Computed values

aluminum tantalate (space group C2/m, monoclinic), -1% biaxial strain in the (001) plane | GGA-PBEsol | CBM effective mass 1.16 m0
HfTiBr8 (space group P2) | PET-MAD-S 1.6+D3(BJ) (machine-learned potential) | wavenumber of the lowest-lying optical phonon at the Brillouin zone centre (negative if imaginary) 34.46 cm⁻¹
MgY4ScOs2 (space group R-3m, rhombohedral), at 3 GPa | GGA-PBEsol | density of electronic states g(E) within roughly 0.2 eV on either side of the Fermi level 0.817 states/eV per atom
ordered Li3OCl0.5Br0.5 (space group P4/mmm, tetragonal), +3.6% uniaxial strain along [001] | GGA-PBE (remark: without LO-TO splitting) | ω_max(Γ) 528 cm⁻¹